DFT results

low-cristobalite SiO2 (101) facet terminated by single silanols at 4.9/nm², C atom (in C9H17N2O3Ti; bonded to H, O and 2 C; one of 2 alike) of the adsorbed product of the step O-Ti(C5H5)(NMe2)2* + O3 → O-Ti(NMe2)2(C5H5O3)* (earlier: TiCp(NMe2)3 binds at O-H and loses NMe2 as HNMe2), coverage 0.61 per nm²
functional: r2SCAN+rVV10
remark: the product may have lower forms
d(C–H): 1.09 angstrom
d(C–O): 1.44 angstrom
min. C-C bond distance: 1.53 angstrom
longest C–C bond: 1.56 angstrom
perpendicular height above the outermost heavy atom of the adsorbate-free substrate: 1.7 angstrom

pristine molybdenum (110) substrate, C atom (bonded to 3 H and C; C-C 1.51 Å; one of 3 alike) of intact adsorbed Hf(OEt)4, coverage 0.65 per nm²
functional: r2SCAN+rVV10
d(C–H): 1.09 angstrom
perpendicular height above the outermost heavy atom of the adsorbate-free substrate: 4.5 angstrom